First-principles data

CsCuFeF6 [P4_1, tetragonal] was studied in r²SCAN, where its formation energy equals -2.5 eV per atom. Ba2LaNbO6 [C2/m] was studied in HSE06, where its formation energy equals -3.1 eV per atom. Within r²SCAN, Cs2CoH7 [P-42m, tetragonal] is found to have a formation energy of -0.2 eV per atom. Within r2SCAN+rVV10, NaCrBr3 [Pnma] is found to have a formation energy of -1.3 eV per atom.